DFT results

Compound  Case  Theory  Remark  Clamped-ion piezoelectric constant e33 [C/m²]  Internal-strain part of the piezoelectric constant e33 [C/m²]  Clamped-ion elastic constant C33 [GPa]
ZrO2 in the polar orthorhombic Pca2_1 phase  (011) layer strained biaxially by -3%, no domain walls, long axis as 1 and polarization direction as 3, fluorite taken as the nonpolar reference  r2SCAN+rVV10  -  0.68  -2.91  456
HfO2:Sn (Pca2₁, Sn on 6.25% of cation sites)  ε_biax = -2%, (001) film, one Hf30Sn2O64 SQS, monodomain, axes: 1 long, 3 along P (P = 0 in fluorite)  r2SCAN+rVV10  -  0.65  -1.56  469
wurtzite-structure Al0.83Sc0.17N with 2.08% of its cation sites occupied by Gd  zero pressure, one Al39Sc8GdN48 SQS, single-domain state  r2SCAN+rVV10  -  -0.50  2.43  406
wurtzite GaN with Zn on 4.17% of the cation sites and Ta on 2.08% of the cation sites  stress-free, one quasi-random Ga45Zn2TaN48 cell, single domain  r2SCAN+rVV10  -  -0.89  1.71  457
(Ca, Si)-codoped w-AlN with Ca on 8.33% and Si on 8.33% of cation sites  film orientation (0001), +3% biaxial strain, single quasi-random Al40Ca4Si4N48 supercell, mono-domain  r2SCAN+rVV10  -  -0.29  2.40  401
wurtzite-type GaN  single-domain (0001) epitaxial film, -2% in-plane biaxial strain  r2SCAN+rVV10  -  -0.93  1.52  504
Y-doped polar orthorhombic HfO2 (Pca2₁) with Y on 6.25% of cation sites and charge-compensating vacancies on 1.56% of O sites  ε_biax = -2%, (111) film, one Hf30Y2O63 SQS, monodomain, axes: 1 long, 3 along P (P = 0 in fluorite)  r2SCAN+rVV10  -  0.59  -2.22  467
wurtzite-structure AlN with 33.3% of its cation sites occupied by Yb  zero pressure, one Al32Yb16N48 SQS, single-domain state  r2SCAN+rVV10  -  -0.49  2.67  366
wurtzite Zn0.67Mg0.33O with Ce on 4.17% of the cation sites and compensating vacancies on 4.17% of the cation sites  stress-free, one quasi-random Zn28Mg16Ce2O48 cell, single domain  r2SCAN+rVV10  -  -0.39  1.77  271
Ca-doped polar orthorhombic Hf0.25Zr0.75O2 (Pca2₁) with Ca on 3.12% of cation sites and charge-compensating vacancies on 1.56% of O sites  zero stress, single Zr24Hf7CaO63 SQS, single domain, axis 1 ∥ long axis, axis 3 ∥ P (fluorite reference)  r2SCAN+rVV10  -  0.60  -2.06  421
yttrium-doped wurtzite AlN, 25% of cation sites, column-ordered along the c direction  relaxed lattice, Al36Y12N48 simulation cell, single ferroelectric domain  r2SCAN+rVV10  -  -0.48  2.29  395
polar orthorhombic (Pca21) Hf0.75Zr0.25O2 with uncompensated vacancies on 6.25% of the O sites  stress-free, one quasi-random Hf24Zr8O60 cell, single domain, axis 1 the long one and 3 along the polarization as counted from fluorite  r2SCAN+rVV10  -  0.61  -2.47  418
polar o-HfO2 co-doped with cation-site Sc (3.12%) and anion-site H (1.56%)  zero stress, single Hf31ScO63H SQS, single domain, axis 1 ∥ long axis, axis 3 ∥ P (fluorite reference)  r2SCAN+rVV10  -  0.61  -1.93  450
wurtzite Al0.67Sc0.33N with B on 16.7% of the cation sites  (0001) film at +2% biaxial strain, one quasi-random Al24Sc16B8N48 cell, single domain  r2SCAN+rVV10  -  -0.35  3.27  377
wurtzite-structure Ga0.75Sc0.25N with 8.33% of its cation sites occupied by La  zero pressure, one Ga32Sc12La4N48 SQS, single-domain state  r2SCAN+rVV10  -  -0.88  2.76  348
wurtzite-structure AlN with 4.17% of its cation sites occupied by Dy  zero pressure, one Al46Dy2N48 SQS, single-domain state  r2SCAN+rVV10  -  -0.45  2.02  456
polar orthorhombic (Pca21) ZrO2 with Y on 3.12% of the cation sites and V on 3.12% of the cation sites  stress-free, one quasi-random Zr30YVO64 cell, single domain, axis 1 the long one and 3 along the polarization as counted from fluorite  r2SCAN+rVV10  -  0.64  -2.45  424
wurtzite-structure Al0.67Sc0.33N with 4.17% of its cation sites occupied by Gd  zero pressure, one Al30Sc16Gd2N48 SQS, single-domain state  r2SCAN+rVV10  -  -0.51  3.09  354
(Li, Nb)-codoped w-GaN with Li on 8.33% and Nb on 8.33% of cation sites  zero pressure, one Ga40Li4Nb4N48 SQS, single-domain state  r2SCAN+rVV10  -  -0.82  1.68  417
polar orthorhombic (Pca21) Hf0.5Zr0.5O2 with Al on 12.5% of the cation sites and compensating vacancies on 3.12% of the O sites  stress-free, one quasi-random Hf14Zr14Al4O62 cell, single domain, axis 1 the long one and 3 along the polarization as counted from fluorite  r2SCAN+rVV10  the polar phase is strongly distorted; a more distorted form of the stress-free polar phase is lower; linear only in small strains  0.49  -3.55  446
ZrO2:Si (Pca2₁, Si on 6.25% of cation sites)  ε_biax = 0%, (111) film, one Zr30Si2O64 SQS, monodomain, axes: 1 long, 3 along P (P = 0 in fluorite)  r2SCAN+rVV10  -  0.54  -2.14  448
wurtzite-structure Al0.83Sc0.17N with 16.7% of its cation sites occupied by Y  zero pressure, one Al32Sc8Y8N48 SQS, single-domain state  r2SCAN+rVV10  -  -0.50  2.75  360
(Zn, Mo)-codoped w-GaN with Zn on 12.5% and Mo on 4.17% of cation sites  zero pressure, one Ga40Zn6Mo2N48 SQS, single-domain state  r2SCAN+rVV10  -  -0.89  1.71  440
In-doped polar orthorhombic HfO2 (Pca2₁) with In on 6.25% of cation sites and charge-compensating vacancies on 1.56% of O sites  ε_biax = 0%, (111) film, one Hf30In2O63 SQS, monodomain, axes: 1 long, 3 along P (P = 0 in fluorite)  r2SCAN+rVV10  -  0.58  -1.80  450